Simulation summary

OFR2 run on NbWSe3Te (space group P3m1) finished: density of states within about 0.4 eV of the Fermi energy = 0.491 states/eV per atom
optPBE-vdW run on VRhSb (space group No. 216), neutral missing vanadium atom, 24-atom host supercell finished: density of states within about 0.4 eV of the Fermi energy = 0.766 states/eV per atom, degree of spin polarisation around E_F = 55.20 %, net μ_spin per cell = 2.996 μB, largest atomic spin magnetic moment = 0.615 μB
LDA run on Ti3Pd5 (space group No. 123), Cd-for-Pd substitution (next to 5 Pd and 5 Ti), doped with 20% cadmium finished: density of states within about 0.4 eV of the Fermi energy = 0.960 states/eV per atom
r²SCAN+SOC run on Sc3Ru2In3 (space group No. 189), Ga-for-In substitution, site fraction 1/9 finished: density of states within about 0.4 eV of the Fermi energy = 0.654 states/eV per atom
r²SCAN run on MgNi2In4 (space group No. 166) finished: density of states within about 0.4 eV of the Fermi energy = 0.464 states/eV per atom
GGA-PBEsol run on Ti2O3 (titanium(III) oxide) (space group No. 71), Zr-for-Ti substitution, doped with 25% zirconium finished: density of states within about 0.4 eV of the Fermi energy = 0.481 states/eV per atom
LDA run on Ba2Ta5O9 (space group No. 123), S-for-O substitution (site 1 of 4), site fraction 1/18 finished: density of states within about 0.4 eV of the Fermi energy = 0.209 states/eV per atom
r²SCAN+D3(BJ) run on monoclinic tantalum ditelluride (space group No. 12), P-for-Te substitution (site 2 of 3), site fraction 1/18 (remark: doubtful: the cells may differ in a second way, such as a distortion that only some of them made, so their differences needn't come from the stated change) finished: density of states within about 0.4 eV of the Fermi energy = 0.367 states/eV per atom
r²SCAN+SOC run on Sr2MgPd4Si3 (space group No. 115) finished: density of states within about 0.4 eV of the Fermi energy = 0.492 states/eV per atom
r²SCAN-L run on Ta4CoSi (space group No. 124), neutral missing Ta atom, 24-atom host supercell finished: density of states within about 0.4 eV of the Fermi energy = 0.780 states/eV per atom
GGA-PBEsol run on antiperovskite Sc3InN, Lu-for-In substitution, doped with 14.3% lutetium finished: density of states within about 0.4 eV of the Fermi energy = 0.659 states/eV per atom
r²SCAN run on WMoGeSi3 (space group P4mm) finished: density of states within about 0.4 eV of the Fermi energy = 0.120 states/eV per atom
HSE06 run on La5Pd5Zn2 (space group C2/m), neutral Zn vacancy, 36-atom cell finished: density of states within about 0.4 eV of the Fermi energy = 0.545 states/eV per atom
r²SCAN run on Fe3Co4 (space group No. 166), neutral missing Fe atom (next to 7 Co and 1 Fe), 28-atom host supercell finished: density of states within about 0.4 eV of the Fermi energy = 0.528 states/eV per atom, degree of spin polarisation around E_F = -51.49 %, net μ_spin per cell = 60.02 μB, largest atomic spin magnetic moment = 2.965 μB
HSE12 run on GeSbTe3, Se-for-Sb substitution in a sheet, site fraction 1/8 finished: density of states within about 0.4 eV of the Fermi energy = 0.353 states/eV per atom
r²SCAN run on C14 TiCr2 (space group No. 194), Pd-for-Cr substitution (6-fold site), site fraction 1/24 finished: density of states within about 0.4 eV of the Fermi energy = 0.745 states/eV per atom
HSEsol run on MgPt2Ga (space group I4/mmm) finished: density of states within about 0.4 eV of the Fermi energy = 0.188 states/eV per atom
rVV10 run on In3Te4 (space group R-3m), Hf substituting for In (site 2 of 2), 1 in 12 finished: density of states within about 0.4 eV of the Fermi energy = 0.343 states/eV per atom
r²SCAN+rVV10 run on layered perovskite distrontium ruthenate, N-for-O substitution (next to 1 Ru), site fraction 1/20 finished: density of states within about 0.4 eV of the Fermi energy = 0.503 states/eV per atom
rMS-RPBEl run on Zr4PtSi (space group No. 124), Ta-for-Zr substitution, doped with 6.25% tantalum finished: density of states within about 0.4 eV of the Fermi energy = 0.957 states/eV per atom
rVV10 run on W4CoCuAl10 (space group Pmmm), Ge substituting for Al (next to 6 Al, 1 Co, 1 Cu and 4 W), 10% Ge finished: density of states within about 0.4 eV of the Fermi energy = 0.411 states/eV per atom, degree of spin polarisation around E_F = -35.18 %, net μ_spin per cell = 1.242 μB, largest atomic spin magnetic moment = 1.097 μB
MS0 run on V2W (space group Fd-3m), neutral V-on-W antisite, 24-atom cell finished: density of states within about 0.4 eV of the Fermi energy = 0.574 states/eV per atom
HSE06 run on Nb8AgAu23 (space group I4mm) finished: density of states within about 0.4 eV of the Fermi energy = 0.456 states/eV per atom
r²SCAN run on Pd2Si (palladium silicide) (space group No. 157), Ca-for-Pd substitution (4-fold site), site fraction 1/18 finished: density of states within about 0.4 eV of the Fermi energy = 0.253 states/eV per atom